Computed values

According to BLYP, a Co2HfSc(110) slab (Fm-3m, cubic) (8.9 Å thin film) has a total magnetic moment per atom of 0.02 μB/atom.